{"compound": "Mo at the Σ3 (111)[1-10] symmetric tilt grain boundary in fcc Ir", "system": "substituting for Ir on the boundary plane, one solute atom per 0.77 nm²", "method": "DFT-r2SCAN", "remark": "this method missed its lab check", "energy change on moving the solute from a substitutional site in bulk Ir to the segregation site [eV]": -0.07}
{"compound": "interfacial Si in the Ir(111)/N-TaN(0001) coincidence interface (N-terminated TaN, WC structure type)", "system": "substituting on the most compressed Ir site, one solute atom per 1.02 nm², matched at 16:13 surface cells, rotated by 13.9°, TaN strained by 2.7% and 2.7%", "method": "DFT-r2SCAN", "remark": "not checked against measurements; an idealized interface, with no sites tried inside the TaN", "energy change on moving the solute from a substitutional site in bulk Ir to the segregation site [eV]": -0.94}
{"compound": "W-segregated Ir(111)/wz-AlN(0001̄) coincidence interface, N-terminated", "system": "most stable interstitial site, one solute atom per 0.77 nm², matched at 4:3 surface cells, rotated by 30°, AlN strained by 1% and 1%", "method": "DFT-r2SCAN", "remark": "not checked against measurements; an idealized interface, with no sites tried inside the AlN", "energy change on moving the solute from a substitutional site in bulk Ir to the segregation site [eV]": 0.41}
{"compound": "Ru at the coincidence interface of Ir(111) with β-Si3N4(0001)", "system": "substituting on the most open Ir site, one solute atom per 1.60 nm², matched at 25:3 surface cells, rotated by 30°, Si3N4 strained by 3.2% and 3.2%", "method": "DFT-r2SCAN", "remark": "not checked against measurements; an idealized interface, with no sites tried inside the Si3N4", "energy change on moving the solute from a substitutional site in bulk Ir to the segregation site [eV]": 0.12}
{"compound": "Co at the coincidence interface of Ir(111) with Al-terminated α-Al2O3(0001)", "system": "one solute atom per 0.77 nm², matched at 3:1 surface cells, rotated by 30°, Al2O3 strained by -1.1% and -1.1%", "method": "DFT-PBEsol", "remark": "not checked against measurements; an idealized interface, with no sites tried inside the Al2O3; the cell's two interfaces act on each other across the thin layer", "min E_seg vs. substitutional solute in bulk Ir (E_seg < 0: segregation favored) [eV]": -0.28}
{"compound": "Mg at the coincidence interface of Ir(111) with Ti-terminated TiN(111)", "system": "substituting on the most compressed Ir site, one solute atom per 1.02 nm², matched at 16:13 surface cells, rotated by 13.9°, TiN strained by 0.8% and 0.8%", "method": "DFT-r2SCAN", "remark": "not checked against measurements; an idealized interface, with no sites tried inside the TiN", "energy change on moving the solute from a substitutional site in bulk Ir to the segregation site [eV]": 0.05}